First-principles data

harmonic transition-state theory on rev-vdW-DF2 run on *Ir(CH2CHCH2)3 → *Ir(CH2CHCH2)2(CH2CHCH) + *H on Ir(211) predosed with hydrogen to 5.5 atoms nm⁻², periodic surface cell of 1.82 square nanometres (remark: this method missed its lab check on clean surfaces' barriers; the barrier may be too high, as the path starts above the reactants' lowest state; any barrier to entering the layer is left out; may be too fast, as any rise to the separated fragments isn't counted) finished: log10 of the reactive sticking coefficient at 300 °C, neglecting site blocking by the layer = 0.0
LAK on r2SCAN geometries run on amorphous In-Ga mixed oxide with a molar In-to-Ga ratio of 1:5, Ga atom (bonded to 4 O; 2.91 Å from the defect) at interstitial H (charge -1; as H on metal; nearest metals In at 1.8 Å, Ga at 2.5 Å, Ga at 2.7 Å, Ga at 2.9 Å and Ga at 3.0 Å) (remark: such values missed their lab check; a learned potential made the glass; usually not the lowest form at this charge) finished: gallium-71 quadrupolar coupling C_Q = 10.8 MHz
DFT (r2SCAN) run on β-SiC, N–H complex (N_{C}–H_{i}), 3C polytype, charge 0, C2v symmetry, local vibrational mode: the 4th highest of 4, in a phonon gap (remark: its lab check passed, but had no case like this) finished: harmonic wavenumber = 671 cm⁻¹
HISS + one-dimensional multiphonon theory with HSE06 coupling run on C-type Y2O3, Ti atom occupying an Y lattice site (Ti_{Y}), Y site type: 6 × O at mean 2.28 Å, spin polarization 1 μB at q = 0 and 2 μB at q = -1 (remark: a lower electronic state was found; other routes probably dominate; such values missed their lab check badly, and real capture can be far faster) finished: direct NMP electron capture cross section, 300 K, charge state 0 = 5.6e-19 cm²
rev-vdW-DF2//r2SCAN+rVV10 run on fluorinated m-HfO2(-111) with 18.3 F/nm², reaction Hf* + 4 F* + 2 C2H6(g) → Hf vacancy + HfF2(C2H5)2(g) + 2 HF(g) at a top Hf atom (originally bonded to 6 F; already out on the surface, 6.3 Å from its lattice site), restructured surface, 1.31 nm² supercell (remark: r2SCAN+rVV10 missed its lab check on which materials etch; the surface has many rebuilt forms, and lower ones may exist; the surface is metastable, as it has a lower form) finished: overall reaction energy per removed atom = 6.73 eV
r2SCAN+rVV10 on rescaled r2SCAN geometries run on Ti2CN [I41/amd], Cl trapped at a vacancy of Ti, Cl next to 5 Ti and 4 C and 5 N, host C displaced off the lattice sites, including the vacancy's formation, Cl taken from HCl with release of H2, removed Ti referred to the pure element (remark: not checked against measurements) finished: dissolution energy neglecting zero-point vibrations = 7.53 eV, E_sol incl. r2SCAN ZPE = 7.54 eV
r2SCAN+rVV10 + harmonic transition-state theory on rescaled rev-vdW-DF2 geometries and vibrations run on migration of the F atom deeper into TaSi2 at its Si-terminated (10-12) surface, 9.8 fluorine adatoms per square nanometer (10 per cell), all left on the surface but the most weakly bound, which moves from its best surface site to its best buried site no deeper than 2.15 Å (remark: not checked against measurements; the layer reconstructs the surface, and other reconstructions may be lower; metastable, as a structure with a displaced host atom lies lower; a lower minimum on the outer side makes the barrier from there higher; the saddle leads to a state with another adatom moved) finished: base-10 logarithm of the rate constant in s⁻¹ at 200 °C = -23.4, base-10 logarithm of the rate constant in s⁻¹ at 300 °C = -17.1, base-10 logarithm of the rate constant in s⁻¹ at 400 °C = -12.7
DFT (r2SCAN) run on amorphous In-Ga-Zn-O (In:Ga:Zn = 2:3:1), Zn atom (bonded to 4 O; 1.46 Å from the defect) at an O vacancy with one H 3.9 Å away (charge -1; as H on metal; the missing O was bonded to 1 In, 2 Ga and 1 Zn; the metals nearest to the vacant site are Zn at 1.5 Å, Ga at 1.8 Å, Ga at 2.1 Å, Zn at 2.6 Å and In at 3.6 Å) (remark: such values missed their lab check; a learned potential made the glass; metals trap two of the electrons, and in HSE06 such forms are almost never as stable as charge +1) finished: ⁶⁷Zn NQCC (C_Q) = 6.3 MHz, EFG asymmetry parameter η = 0.27
DFT (r2SCAN) run on rock-salt GaN co-doped with 4.17 at.% Li and 8.33 at.% Si (cation basis), 0 GPa, Ga42Si4Li2N48 quasirandom supercell, single configuration (remark: not checked against measurements) finished: a-axis length = 4.200 Å
detailed balance with unit sticking on r2SCAN+rVV10//rev-vdW-DF2 run on Al(N(CH3)2)2(Me-amd) adsorbed on Al-terminated θ-CuAl2(001), Me-amd: N,N'-dimethylacetamidinate (remark: the same calculation in rev-vdW-DF2 missed its lab check on binding energies) finished: lg(k_des/s⁻¹) at T = 300 °C = -1.0, lg(k_des/s⁻¹) at T = 400 °C = 2.6
HSE06 on r2SCAN geometries run on amorphous In-Zn mixed oxide with a molar In-to-Zn ratio of 1:5, O atom (bonded to 1 In and 3 Zn; 3.27 Å from the defect) at an O vacancy holding one H (charge -1; as H on metal; the missing O was bonded to 2 In and 1 Zn; nearest metals In at 1.7 Å, Zn at 1.8 Å, In at 2.6 Å, Zn at 2.8 Å and In at 3.0 Å) (remark: such values missed their lab check; a learned potential made the glass; it may ionize in a larger cell; metals trap two of the electrons, and in HSE06 such forms are almost never as stable as charge +1) finished: C_Q(¹⁷O) = 1.54 MHz
r2SCAN on r2SCAN+rVV10 geometries run on hydroxylated monoclinic ZrO2(-111), with 4.5 bridging OH per nm², Si atom (bonded to 2 Cl and Si, and to 2 O of the surface) of intact adsorbed Si2Cl6, coverage 0.75 per nm² (remark: partly dissociated, with a bond stretched by over 18%; a bond of the surface opens) finished: ground-state Bader charge of Si = 2.53 e, final-state partial charge on Si from Bader analysis, including the charge of the core hole = 1.73 e, Bader electrons gained by the adsorbate upon core-hole creation (overestimates the charge transfer) = 0.40
LAK on r2SCAN geometries run on amorphous In-Ga-Zn oxide (In:Ga:Zn = 2:1:3), Ga atom (bonded to 5 O; 3.69 Å from the defect) at interstitial H (charge +1; as a hydroxyl; nearest metals Zn at 2.4 Å, Zn at 2.5 Å, In at 2.5 Å, Ga at 2.7 Å and In at 2.7 Å) (remark: such values missed their lab check; a learned potential made the glass; includes a lasting rearrangement of the glass) finished: gallium-71 quadrupolar coupling C_Q = -12.7 MHz
RPBE//r2SCAN+rVV10 run on a-SiO2, 1.4 free OH per square nanometre, reaction Si(SCH3)2* + CH3SH(g) → Si(SCH3)3* + H* (on O) at a top Si atom (originally bonded to 4 O), in-plane supercell area: 1.45 nm2 (remark: not checked against measurements; a state is an ion pair, not a neutral adsorbed molecule; a state may be metastable; another Si also takes a fifth neighbour, which the equation doesn't show; one patch of a glass that a learned potential made; the site is in a strained three-membered ring; the surface is metastable, as it has a lower form) finished: ligand uptake energy (negative = exothermic) = -0.32 eV
rev-vdW-DF2 run on OH-terminated α-Al2O3(0001) with 15.3 bridging OH nm⁻², band of the scissor of CH2 bonded to two C (one mode per cell) at the reacting site after the step O-H* + Ru(EtCp)2 → O-Ru(EtCp)* + EtCpH, slab model with a cell area of 1.4 nm² (remark: such values missed their lab check in r2SCAN+rVV10; the product may have lower forms) finished: harmonic wavenumber = 1414 cm⁻¹
DFT (r2SCAN) run on extra Mn atom in organosilicate glass (SiCOH) with one methyl group to each Si, Fermi level in the centre of the gap (remark: not checked against measurements; the glass is a bond-switching model; a higher charge may be more stable; no lower charge was tried) finished: thermodynamically stable charge state = 0.00 e
rev-vdW-DF2//r2SCAN+rVV10 run on chlorinated (-111)-oriented slab of monoclinic HfO2 with 9.2 × 10¹⁴ chlorine atoms per cm², reaction Hf(CNCH3)* + 4 Cl* → Hf vacancy + HfCl4(CNCH3)(g) at a top Hf atom (originally bonded to 4 O and 3 Cl), in-plane supercell area: 1.31 nm2 (remark: not checked against measurements; includes the strain of a crowded layer; may include a rearrangement of the surface) finished: desorption energy (E_des) of the etch product = 1.72 eV
r2SCAN+rVV10 run on bare (10-10) face of AlN, C atom (in C2H6N; bonded to 3 H and N; C-N 1.45 Å; one of 2 alike) of reacted Sn(NMe2)4 (split into C4H12N2Sn (on Al and N), C2H6N (on Al and N) and C2H6N (on Al)), adsorbed at an areal density of 0.59/nm² (remark: other products may be lower) finished: shortest C-H bond distance = 1.10 Å, maximum C–H bond length = 1.12 Å, height above the topmost non-hydrogen atom of the adsorbate-free surface = 2.4 Å
HSE06 ΔSCF run on Hf0.5Zr0.5O2/SiO2 on a (001)-oriented silicon substrate, Si atom (bonded to 4 O at 1.59 to 1.69 Å; 2.5 Å from the defect's centre; 0.9 Å into the amorphous SiO2 from the SiO2/Hf0.5Zr0.5O2 interface nearest the channel's lower face) at interstitial H (charge -1; 1.6 Å into the amorphous Hf0.5Zr0.5O2 from the SiO2/Hf0.5Zr0.5O2 interface nearest the channel's lower face) in a stack (remark: atoms' shifts narrowly missed their lab check; one small model of the interface; includes a wider rearrangement of the stack; the frozen core made Si's shifts 12% too large in test molecules; includes this model's interface dipole) finished: Si 2p core-level shift relative to the mean binding energy inside defect-free Si = 3.72 eV
r2SCAN+rVV10 + transition-state theory with a kT/h prefactor run on Ge dangling-bond defect of the Ge_2O≡Ge type near the interface of SiO2 on Ge(001), 0.6 Å into the Ge from interface 1, total charge 0, reaction: Ge• + HCl → Ge-Cl + H (remark: one path at one site in one model; a route with other bond changes is lower; the released atom ends up bonded, not free; an end point may not be fully relaxed; may include a change elsewhere in the stack; more than one step, with one saddle converged; not checked against measurements) finished: common logarithm of the zero-point-corrected back-reaction rate in s⁻¹ at 125 °C = 5.8, common logarithm of the zero-point-corrected back-reaction rate in s⁻¹ at 400 °C = 8.9
hybrid DFT (HSE06) run on wurtzite GaN [P63mc], Li on Ga's site next to a vacancy of N, charge 0, spin 1/2, about Cs symmetry, nucleus: Ga with 4 N at 1.93 to 1.99 Å, 5.27 Å from the atom with the most spin, mean of 2 alike (remark: this charge is never the stable one; rough, as it's sensitive to the k-mesh; the isotropic part lacks core polarization) finished: ⁶⁹Ga A-tensor eigenvalue of least magnitude = 23.0 MHz, intermediate-magnitude principal value of the ⁶⁹Ga hyperfine tensor = 23.2 MHz, ⁶⁹Ga principal hyperfine coupling constant (largest in magnitude) = 28.5 MHz
r2SCAN+rVV10 run on clean Si0.5Ge0.5(100)-p(2×2) with buckled dimers, surface Si atom (bonded to Si and Ge, and to O of the adsorbate; 0.6 Å below the adsorbate-free surface's top heavy atom) beside reacted O3 (split into 3 × O (on Si)), adsorbed at an areal density of 0.82/nm² (remark: one random arrangement of the alloy; other products may be lower) finished: Si-Si bond distance = 2.34 Å, bond distance R(Si–Ge) = 2.40 Å, length of the Si-O bond to the adsorbed species = 1.62 Å
ωB97M-V/SMD//B3LYP-D4 run on aqueous cleavage of the Si-H bond of SiH-H on an edge of a ten-atom cage cut from silicon and capped with H, as on a (100) face (a cluster model of silicon) by water (helped by H3PO4), adduct-free direct pathway, 1 M etchant, 3 added explicit waters (remark: this method missed its lab check) finished: free energy of the pre-reaction complex with respect to the isolated reactants at 25 °C = 25.0 kJ mol⁻¹, ΔG‡ vs. separated reactants (Si–O formation, Si–H cleavage, 4 H transfers, 25 °C) = 141.2 kJ mol⁻¹, Gibbs free energy change from the separated reactants to the product complex at 25 °C = -17.1 kJ mol⁻¹
RPBE run on PtSi [Pnma, #62], MnP-type, b < a < c, uniaxial tension along [001], all other stress components relaxed (remark: the same calculation in r2SCAN missed its lab check; in r2SCAN the structure is unstable, or nearly so, even before it's strained; earlier instabilities weren't tested) finished: ideal tensile strength (ITS, first local maximum in true stress) = 14.2 GPa
rev-vdW-DF2 run on Si3H8(ads) → SiH3SiHSiH3(ads) + H(ads) on Mo3Si(110) (Si termination, Cl precoverage 8.9 nm⁻²), periodic surface cell of 1.35 square nanometres (remark: this method missed its lab check on clean surfaces' barriers; the layer rearranges into a higher form than its reference, and a lower one may exist; the saddle has no imaginary mode on a rigid slab; the barrier may be too low, as DFT didn't follow the whole path; the saddle is mainly another motion than the bond's breaking) finished: ETS − E(separately adsorbed products) = 1.82 eV
HISS run on O vacancy in the near-interface region of crystalline monoclinic HfO2(001) on amorphous SiO2, 0.8 Å into the monoclinic HfO2 from interface 2, total charge +2, reaction: H in the O vacancy + H on a nearby anion → the vacancy + H2 (remark: one path at one site in one model; not checked against measurements) finished: forward reaction barrier = 1.40 eV, reverse reaction barrier = 0.09 eV, energy of reaction (final minus initial state) = 1.31 eV
harmonic transition-state theory on rev-vdW-DF2 run on surface step Ti(CH3)Cl3* + SiI3* → Ti(CH3)Cl2* + SiClI3* on the Si/Ti-terminated (0001) face of Ti5Si3 (remark: this method missed its lab check on barriers; the program warned about an electronic state; an adsorbed state has a lower form, perhaps behind a barrier; a pose with a barely broken bond is lower; only an estimate, as no saddle converged) finished: common logarithm of the rate constant of the back reaction in s⁻¹ per site, at 300 °C and unit coverages = 10.3
optB88-vdW//rev-vdW-DF2 run on CHCCHCHCHCC* + O* → CCCHCHCHCC* + OH* on Rh(100) (remark: not checked against measurements) finished: energy of reaction with all species adsorbed separately = 0.27 eV
ωB97X-D3(BJ) run on homogeneous gas reaction in which RhH2F4 and AlH3 swap ligands to yield RhH3F3 and AlH2F finished: r(Al-H) for the reacting bond of reactant 2 = 1.59 Å, MBO of the reacting Al–H bond in reactant 2 = 0.95, Hirshfeld charge at the Al center of the second reactant = 0.49 e
harmonic transition-state theory on r2SCAN+rVV10//rev-vdW-DF2 run on Co(CO)4* → Co(CO)3* + CO* on the (110) face of CoAl, Al/Co-terminated, with 2.2 CH3CH(CH2)CH3 nm⁻² preadsorbed, periodic surface cell of 0.91 square nanometres (remark: the same calculation in rev-vdW-DF2 missed its lab check on clean surfaces' barriers; the slab's lower magnetic state isn't used; may be too fast, as any rise to the separated fragments isn't counted) finished: log10 of the reactive sticking coefficient at 300 °C, neglecting site blocking by the layer = 0.0
hybrid DFT (HSE06) run on MgAl2O4 spinel, Sn atom occupying a Mg lattice site (Sn_{Mg}) finished: zero-phonon energy for hole capture at a centre of charge +1 = 4.10 eV, relaxation energy E_rel (hole capture, initial charge +1) = 1.31 eV, avg. phonon energy (h⁺ capture at q = +1) = 88 meV, lower-bound Huang-Rhys factor for capture of a hole by the defect with charge +1 = 14.9, classical energy barrier for hole capture by multiphonon emission at charge +1 = 1.50 eV, luminescence peak if a centre of charge +1 captures a hole radiatively = 2.79 eV
HSE06 on r2SCAN geometries run on amorphous In-Zn oxide (In:Zn = 2:1), O atom (bonded to 3 In and 1 Zn; 4.00 Å from the defect) at two interstitial H from a split H2 (charge 0; as one H on metal and a hydroxyl; the metals nearest to either H are Zn at 1.7 Å, In at 2.1 Å, In at 2.6 Å, In at 2.8 Å and In at 2.9 Å) (remark: such values missed their lab check; a learned potential made the glass) finished: C_Q(¹⁷O) = 3.14 MHz